When a defect pair of hydrogen at an interstitial site and hydrogen at an interstitial site in zircon (ZrSiO4) (charge -1, spin 1/2, about C1 symmetry, nucleus: Zr with 8 O at 2.19 to 2.33 Å and 1 H at 2.31 Å, with the most spin) is calculated with HSE (remark: hardly checked against measurements for such a metal; this charge is never the stable one; much of the isotropic part may be the PAW potential's error; the isotropic part is numerically unsure by about 3 MHz; the orbital term is left out, and may be large; the isotropic part lacks core polarization), the smallest-magnitude principal value of the ⁹¹Zr hyperfine tensor is 88.3 MHz, the ⁹¹Zr hyperfine interaction tensor eigenvalue of second-largest magnitude is 102 MHz and the ⁹¹Zr hyperfine interaction tensor eigenvalue of greatest magnitude is 161 MHz.
When a defect pair of an oxygen self-interstitial and a hafnium-for-zirconium substitution in baddeleyite (ZrO2) (charge -1, spin 1/2, about C1 symmetry, nucleus: Zr with 8 O at 2.07 to 2.33 Å, 2.11 Å from the atom with the most spin) is calculated with HSE (remark: this charge is never the stable one; the isotropic part is numerically unsure by about 3 MHz; the isotropic part lacks core polarization), the smallest-magnitude principal value of the ⁹¹Zr hyperfine tensor is 14.7 MHz, the ⁹¹Zr hyperfine interaction tensor eigenvalue of second-largest magnitude is 15.4 MHz and the ⁹¹Zr hyperfine interaction tensor eigenvalue of greatest magnitude is 16.2 MHz.